Simulation summary

Li5W3O11(OH) [P-1, No. 2] | r2SCAN | energy of formation: -2.28 eV per atom
Cd30SnSe21S11 [Cm, No. 8] | r2SCAN+rVV10 | energy of formation: -0.71 eV per atom
Al2SbO5F [Pnma, No. 62] | r2SCAN | density: 5.14 g/cm³ | energy above competing phases: 56 meV/atom | cohesive energy: 5.43 eV/atom
Ni8Ge7Si [Pm, No. 6], slab: large | RPBE | adsorption energy of H by RPBE: -0.08 eV | adsorption energy of S by RPBE: -0.77 eV | adsorption energy of H less that of S by RPBE: 0.69 eV
MgSb2Te4 [Fd-3m, No. 227] | r2SCAN+rVV10 | energy of formation: -0.30 eV per atom
KBa3Zn3Al2Si18 (211) surface [P23, No. 195] | r2SCAN | surface energy: 0.88 J/m²
Li2Mg22N7F25 [P4/mmm, No. 123] | r2SCAN | energy of formation: -2.86 eV per atom
NiAs-type IrSn [P63/mmc, No. 194] | r2SCAN | density: 13.30 g/cm³ | energy above competing phases: -20 meV/atom | cohesive energy: 5.45 eV/atom | states at Fermi level: 0.37 per eV per atom
K5Na24 [P-3m1, No. 164] | r2SCAN | net moment: 0.00 μB per atom
AlPa2TaN6 [P21/c] | r2SCAN | net moment: 0.00 μB per atom
ScTi2Al3 [Cmmm, No. 65] | PBEsol | density: 3.66 g/cm³ | energy above competing phases: 46 meV/atom | states at Fermi level: 1.00 per eV per atom
LiSc12(NH)(NH2)5F30 [P1, No. 1] | derived from HSE06, and from the study of self-trapping (r2SCAN, with the carrier's self-interaction removed), with any spin-orbit correction | calculated band gap, with any spin-orbit shift, less the depth of the self-trapped hole's level: 1.81 eV